First-principles data

When Ti4Ni4Si7 [#139] is calculated with r²SCAN, the mean atomic volume is 12.8 Å3/atom.
We ran the free ion's multiplets on double perovskite Ba2TmNbO6 and found that its effective magnetic moment of the free f ion at 300 K is 7.6 Bohr magnetons.
We ran r²SCAN on ZrTa3N4 [#221] and found that its ρ is 13.10 g/cm^3, its decomposition energy ΔE_d (compound minus competing phases) is 310 meV per atom, its cohesive energy is 7.29 eV/atom and its total DOS at the Fermi energy is 0.39 per eV per atom.
We ran r²SCAN on MgPd5 [R32] and found that its ΔE_f is -0.31 eV/atom.
We ran r2SCAN, from the optical spectrum on In5Bi3 [I4/mcm] and found that its intraband plasma frequency is 4.17 eV.
When a La4SiO2(10-14) slab [#166] is calculated with r2SCAN+rVV10, the work function Φ is 3.18 eV.
We ran r2SCAN's bands fitted to HSE06's (with spin-orbit coupling) on InSbSe [#62] (temperature: 600, bands: hse06, doping: 19) and found that its HSE06+SOC band gap of the bands used (negative for band overlap) is 1.39 eV.
We ran r2SCAN's bands fitted to HSE06's (with spin-orbit coupling) on chalcopyrite copper aluminum selenide and found that its E_CBM − E_VBM of the bands used (HSE06+SOC) is 2.24 eV.
When NbPS [#71] is calculated with r²SCAN, the magnetic moment per atom is 0.00 μB/atom.
When gallium orthotantalate [#30] is calculated with HSE06, the magnetic moment per atom is 0.00 μB/atom.
When SnTeS [#14] is calculated with r2SCAN+rVV10, the bulk elastic modulus is 14 GPa.
We ran HSE06 on In2ZrSe3 [#11] and found that its calculated bandgap energy is 0.60 eV.
When LiZnPO4 [Pna21] is calculated with r²SCAN, the ρ is 3.37 g/cm^3, the decomposition energy ΔE_d (compound minus competing phases) is -20 meV per atom and the cohesive energy is 4.87 eV/atom.
When La5As4Br [I4/m] is calculated with r2SCAN with the coupling to phonons, the Sommerfeld coefficient γ (r2SCAN, SOC-corrected where applicable) is 9.95 mJ/(mol K²).
We ran r²SCAN on a Ti7Al6(10-11) slab [#166] and found that its E_surf is 1.71 J/m^2.
When CsNO3 [Pmmn] is calculated with perturbation theory (r2SCAN), the ε_inf specified in the AMSET settings is 2.5.
When TiV3O8 [#1] is calculated with Boltzmann equation in r2SCAN+U (remark: without scattering by spins), the r2SCAN+U anisotropy ratio (max/min) of the lattice thermal conductivity at 300 K is 1.31, the lattice thermal conductivity along the least conductive direction at 300 K (r2SCAN+U) is 6.25 W m-1 K-1 and the Tr(κ_ph)/3 at 300 K from the phonon Boltzmann equation at the r2SCAN+U level is 7.06 W m-1 K-1.
We ran r2SCAN, from the optical spectrum on HgCd4 [I4/mmm] and found that its intraband plasma frequency is 8.09 eV.
When Ni12Ga3Sn [#229] is calculated with r²SCAN, the ρ is 9.34 g/cm^3, the decomposition energy ΔE_d (compound minus competing phases) is 12 meV per atom, the cohesive energy is 4.46 eV/atom and the total DOS at the Fermi energy is 0.63 per eV per atom.
When a Sc4ZrO(301) slab [#15] is calculated with r²SCAN, the E_surf is 1.42 J/m^2.
We ran r²SCAN on Zr5C3N2 [#166] and found that its ρ is 6.81 g/cm^3, its decomposition energy ΔE_d (compound minus competing phases) is 8 meV per atom, its cohesive energy is 7.51 eV/atom and its total DOS at the Fermi energy is 0.21 per eV per atom.
We ran r2SCANh on Cu2BeGeS4 [I-42m] and found that its ΔE_f is -0.63 eV/atom.
When cubic strontium titanium oxide is calculated with r2SCAN+rVV10, the ρ is 5.15 g/cm^3, the decomposition energy ΔE_d (compound minus competing phases) is -53 meV per atom and the cohesive energy is 6.61 eV/atom. Experiment gives it a density of 5.123 g/cm³ (298 K).
We ran r²SCAN on CsAsTe2 [#14] and found that its ε_elec from r2SCAN is 9.06.
When the (111) surface of Sr2ScSbO6 [P21/c] is calculated with r2SCAN+rVV10, the E_surf is 1.64 J/m^2.
We ran Boltzmann equation in r2SCAN on RbSmS2 [R-3m] and found that its wave-like tunneling fraction of the lattice thermal conductivity at 300 K from the Boltzmann transport equation with r2SCAN is 1.98 %, its ratio of maximum to minimum directional lattice thermal conductivity at 300 K from the Boltzmann transport equation with the r2SCAN functional is 1.82, its r2SCAN phonon thermal conductivity κ_ph in the direction of poorest heat conduction at 300 K is 2.34 W m-1 K-1, its mean ratio of phonon line width to phonon frequency at 300 K (DFT-BTE, r2SCAN) is 2.02 % and its r2SCAN BTE lattice thermal conductivity at 300 K, averaged over x, y and z is 3.62 W m-1 K-1.
We ran r²SCAN on Al4C2SeS [#156] and found that its ΔE_f is -0.66 eV/atom.
When ZrOS [P213] is calculated with r²SCAN, the magnetic moment per atom is 0.00 μB/atom.
When SnSbTe3 [#11] is calculated with vdW-DF-cx, the magnetic moment per atom is 0.00 μB/atom.
We ran HSE06 on Ca2GeO4 [Imma] and found that its calculated bandgap energy is 4.91 eV.
We ran r²SCAN on Tl2SnO3 [#62] and found that its ΔE_f is -1.22 eV/atom.
We ran r²SCAN on Y5Ge3C [P63/mcm] and found that its ΔE_f is -0.86 eV/atom.